DFT results

[rigid-ion Morse (force field)] TiSiO4 (010) surface (No. 65), 15.9-Å-thick slab: specific surface energy = 1.72 J/m²
[DFT-PBEsol] GaAlO3 (gallium aluminum oxide) (No. 160), (11-20) facet, 9.2-Å-thick slab: specific surface energy = 1.54 J/m²
[RPBE] FeB-type TiSi (010) surface (No. 62), 7.2-Å-thick slab (remark: doubtful: it includes the strain energy of another functional's geometry): specific surface energy = 1.74 J/m²
[DFT (r2SCAN)] ordered MgSe0.4Te0.6 (100) surface (No. 12), 4.6-Å-thick slab: specific surface energy = 0.31 J/m²
[DFT (r2SCAN)] beta-Ga2O3 (001) surface, 11.2-Å-thick slab (remark: doubtful: it includes the strain energy of another functional's geometry): specific surface energy = 1.32 J/m²
[PET-MAD-S 1.6 (machine-learned potential)] PbSnS2 (lead tin sulfide) (No. 166), (10-10) facet, 4.8-Å-thick slab: specific surface energy = 0.22 J/m²
[DFT (LDA)] Ba2OS (11-20) surface (No. 156), 6.9-Å-thick slab (remark: doubtful: it includes the strain energy of another functional's geometry): specific surface energy = 0.32 J/m²
[MACE-MPA-0 (machine-learned potential)] HfNi2Sb (hafnium nickel antimonide) (No. 194), (10-10) facet, 3.6-Å-thick slab: specific surface energy = 2.07 J/m²
[SevenNet-0 (machine-learned potential)] sudburyite (PdSb) (No. 194), (11-20) facet, 6.1-Å-thick slab: specific surface energy = 0.60 J/m²
[EAM (force field)] Ta-W-Mo compound TaWMo (No. 42), (110) facet, 6.6-Å-thick slab: specific surface energy = 2.63 J/m²
[Buckingham (force field)] TiO2(B) (C2/m), (100) surface, 11.6 Å film: specific surface energy = 1.20 J/m² [measured: TiO2 (rutile, P42/mnm): mean surface energy = 2.2 J/m² (anhydrous surface)]
[DFT-PBE] SnSi (I-4m2), (100) surface, 8.0 Å film: specific surface energy = 0.58 J/m²
[DFT (r2SCAN)] rutile VO2 (001) surface (No. 136), 5.7-Å-thick slab (remark: doubtful: it includes the strain energy of another functional's geometry): specific surface energy = 1.28 J/m²
[DFT (LDA)] TiWO5 (Pmn21), (100) surface, 7.6 Å film (remark: doubtful: it includes the strain energy of another functional's geometry): specific surface energy = 0.75 J/m²
[DFT (LDA)] PbGeCSi (11-20) surface (No. 156), 3.8-Å-thick slab: specific surface energy = 0.90 J/m²
[PET-MAD-S 1.6 (machine-learned potential)] orthorhombic SrZrO3 (100) surface (No. 62), 11.6-Å-thick slab: specific surface energy = 1.36 J/m²
[DFT-PBE] PdF2 (palladium fluoride) (No. 205), (001) facet, 5.3-Å-thick slab (remark: doubtful: it includes the strain energy of another functional's geometry): specific surface energy = 0.08 J/m²
[DFT-PBEsol] TiWCP (11-20) surface (No. 160), 9.4-Å-thick slab: specific surface energy = 2.41 J/m²
[PW91] LiTaO3 (lithium tantalum oxide) (No. 63), (010) facet, 3.8-Å-thick slab (remark: doubtful: it includes the strain energy of another functional's geometry): specific surface energy = 3.10 J/m²
[DFT-PBEsol] LuNbO4 (lutetium niobium oxide) (No. 4), (001) facet, 16.0-Å-thick slab (remark: doubtful: it includes the strain energy of another functional's geometry): specific surface energy = 1.95 J/m²
[MACE-MPA-0 (machine-learned potential)] Zr2PbSi (Pmn21), (100) surface, 8.0 Å film: specific surface energy = 1.28 J/m²
[PET-MAD-S 1.6 (machine-learned potential)] beta-ZrSi (010) surface, 9.9-Å-thick slab: specific surface energy = 2.02 J/m²
[DFT-PBE] AgSe (silver selenide) (No. 15), (010) facet, 4.1-Å-thick slab (remark: doubtful: it includes the strain energy of another functional's geometry): specific surface energy = 0.54 J/m²
[DFT (LDA)] ordered PtGe0.5Si0.5 (010) surface (No. 11), 7.4-Å-thick slab (remark: doubtful: it includes the strain energy of another functional's geometry): specific surface energy = 1.56 J/m²